Computed values

Q: What does PET-MAD-S 1.6 (machine-learned potential) give for ordered NbAs0.5P0.5 in No. 8?
A: The V/N is 16.8 Å³ per atom.

Q: What does DFT-LDA give for Mn2VSi in No. 216?
A: The V/N is 11.1 Å³ per atom.

Q: What does DFT (r2SCAN) give for Ag2AlGaS4 in P3m1 (2 + 2 superlattice)?
A: The V/N is 18.6 Å³ per atom.

Task: estimate the PET-OMAD-S (machine-learned potential) result for LaCd3 in Fm-3m.
Answer: V/N 24.7 Å³ per atom